| Compound | System | experiment | Method | Calculated width of the largest electronic gap close to EF [eV] | Calculated E_gap (HOMO-LUMO) [eV] |
|---|---|---|---|---|---|
| brookite TiO2 | antimony-for-titanium substitution, 1 in 16 | undoped TiO2 (brookite, Pbca): band gap 3.0 eV | PBE | 2.364 | 0.000 |